Calculated properties

Formula; Symmetry; Method; CIE 1976 lightness; Redness (a*); Color parameter b*; CIELAB chroma C*
Ga₁₂Rh₆Sr; R3̄m, no. 166; DFT (r2SCAN); 76; 4; 0.00; 4
CeY2N3; P-3m1; DFT (r2SCAN); 56; 0.00; -3; 3
GaZn₂CuSr; Imm2, no. 44; DFT (r2SCAN); 89; -4; 4; 6
DyPtGe2; Immm; DFT (r2SCAN); 75; 0.00; 1; 1
Sc₃Se₄; C2/m, no. 12; DFT (r2SCAN); 57; -4; -10; 11
Pd₃V₂; I4/mmm, no. 139; DFT (r2SCAN); 81; 1; 1; 2
FeV₆Si; Pm3̄, no. 200; DFT (r2SCAN); 84; 0.00; 2; 2
Ga₂AuAg₂; C2/c, no. 15; DFT (r2SCAN); 88; -1; -1; 1
CaZn11Ge; C2/m; DFT (r2SCAN); 90; 0.00; 1; 1
CaLi₂; Fd3̄m, no. 227; DFT (r2SCAN); 95; -1; 4; 4
ScZr2Al; Cmcm; DFT (r2SCAN); 79; -1; 1; 2
TiHfSbAs; P3̄m1, no. 164; DFT (r2SCAN); 74; 3; 0.00; 3
Al₅CuCo₂Ti₂; P4/mbm, no. 127; DFT (r2SCAN); 78; 5; 2; 5
La2Au3InAl4; P-4m2; DFT (r2SCAN); 77; -3; 1; 3
HfIr₂Si; Cmcm, no. 63; DFT (r2SCAN); 75; -5; 1; 5
HfMnCo4; F-43m; DFT (r2SCAN); 81; 2; 4; 4